First-principles data

| Crystal | Space group | Theory | Optical reflectance for 555 nm light [%] | Visible light transmittance of a film 10 nm thick [%] | Difference in reflectivity between polarization directions at a wavelength of 555 nm [points] |
|---|---|---|---|---|---|
| InCa | #221 | r2SCAN | 70 | 39 | 0 |